Simulation summary

Within TASK, YTiO3F (space group C2/m) is found to have a computed offset of the lowest direct gap above the band gap from the TASK meta-GGA of 0.10 eV.